GaAl2As3 (Cmc21) was studied in MACE-MPA-0 (machine-learned potential), where its formation energy equals -0.44 eV per atom.